Simulation summary

initially bare rutile SnO2(110), after replacing 4.7 O per nm² by S, 1.29 nm² cell
functional: r²SCAN+rVV10
remark: from a provisional projection; sensitive to the slab's thickness
mean S-Sn ICOHP (added S bonded to 3 Sn): -3.85 eV
mean S-Sn bond order ICOBI (added S bonded to 3 Sn): 0.59